Calculated properties

Calculations on V_O–N complex near the a-Al2O3/a-InGaZn4O7 interface (1.0 Å into the amorphous InGaZn4O7 from interface 1) with TASK (remark: one site in one model; shallow levels aren't counted; includes a wider rearrangement of the stack) yield a stable charge state at the VBM of amorphous InGaZn4O7 of 3 e and a stable charge state at the CBM of amorphous InGaZn4O7 of -1 e.